Calculated properties

When Sc4InC2Pb (P-6m2) is calculated with HSE06, the calculated band gap is 0.00 eV.